First-principles data

HSEsol gives KAgCu<sub>2</sub>Br<sub>4</sub> (space group I222) a calculated lowest direct bandgap of 3.886 eV.

GW (G0W0 from PBE) predicts that rocksalt cesium fluoride (ε_[001] = -0.8%, uniaxial) has a calculated lowest direct bandgap of 8.570 eV.